DFT results

Calculations on an extra Co atom in amorphous SiOCN with 11% H (charge +1, mean over cells) with PBEsol on r2SCAN geometries (remark: not checked against measurements; the glass is a bond-switching model) yield a barrier to migrate 10 Å from its lowest site of 1.31 eV.

Calculations on the reaction C3H9Si* + H2O → C3H10OSi + H* at a full inhibitor layer of (dimethylamino)trimethylsilane (bound by SiMe3(NMe2) + H* → SiC3H9* + C2H7N; 0.7 per nm²) on methyl-terminated amorphous SiO₂ with residual OH (2.8 Si-CH₃ and 1.4 OH per nm²), a model of SiOCH (1.45 nm² cell, gas at 10 Pa) with transition-state theory on optB88-vdW//r2SCAN+rVV10 (remark: r2SCAN+rVV10 missed its lab check on layers' densities and losses; one patch of a glass that a learned potential made; the slab may have a lower form) yield a log10 of the net rate per site in s⁻¹, ignoring competing reactions (150 °C) of -13.2, a log10 of the net rate per site in s⁻¹, ignoring competing reactions (250 °C) of -10.7, a log10 of the net rate per site in s⁻¹, ignoring competing reactions (350 °C) of -9.0 and a log10 of the net rate per site in s⁻¹, ignoring competing reactions (450 °C) of -7.8.

Calculations on wurtzite-type AlN with calcium substituted on 25% and silicon on 25% of the cation sites (stress-free, one quasi-random Al24Ca12Si12N48 cell, single domain) with PBEsol (remark: the same calculation in r2SCAN+rVV10 missed its lab check; functionals disagree widely) yield a piezoelectric constant d33 of 8.6 pm/V and a piezoelectric constant d33,f of a clamped film (along c) of 5.39 pm/V.

Calculations on adsorbed SiBr₄ on β-Si₃N₄(0001) with surface densities of 6.0 nm⁻² NH₂ and 6.0 nm⁻² NH (coverage 0.67 per nm², intact) with r2SCAN+rVV10 yield a shortest nonbonded distance from adsorbate Br to surface H of 3.04 Å and a largest change in Br-Si bond length on adsorption of 0.002 Å.